Simulation summary

formula; case; functional; remark; result
Si vacancy near the interface of SiO2 on Si(001) under 1.5% biaxial tension; site with 4 bonded Si neighbours, 7.6 Å into Si from interface 1; HSE06; "one site in one model; this method missed its lab check"; one third of the trace of the 29Si hyperfine tensor A, atom with the most spin, charge state -1 -286.9 MHz
C vacancy close to the SiO2/4H-SiC interface, SiO2 covering both polar faces of the 4H-SiC; 5.8 Å inside 4H-SiC from interface 2, where its C face (000-1) meets SiO2, site bonded to 4 Si; HSE06; "one site in one model; this method missed its lab check"; one third of the trace of the 29Si hyperfine tensor A, atom with the most spin, charge state +1 -213.8 MHz
Si_i point defect near the SiO2-on-Si3N4 interface; 6.6 Å into the amorphous Si3N4 from interface 2, bonded to 4 N at charge +4, bonded to 1 H + 2 N + 1 Si at charge -2; HSE06; "one site in one model; the defect moves or rebonds away from this site; this method missed its lab check"; one third of the trace of the 29Si hyperfine tensor A, atom with the most spin, charge state +1 -723.6 MHz
silicon vacancy near the interface between SiO2 and Si0.75Ge0.25(001) strained to the Si lattice; in the Si0.75Ge0.25, 0.6 Å away from interface 2, site bonded to 2 oxygen and 2 silicon atoms; HSE06; "one site in one model; this method missed its lab check"; one third of the trace of the 29Si hyperfine tensor A, atom with the most spin, charge state -1 -195.5 MHz